{"compound": "Cu2Sn2As3Sb", "space_group": "C2, monoclinic", "method": "r²SCAN", "mean As–neighbor distance (2 nearest neighbors) [angstrom]": 2.359}
{"compound": "BaBi2As", "space_group": "C2/m, monoclinic", "method": "r²SCAN", "mean As–neighbor distance (2 nearest neighbors) [angstrom]": 2.630, "mean Bi–neighbor distance (2 nearest neighbors) [angstrom]": 2.926}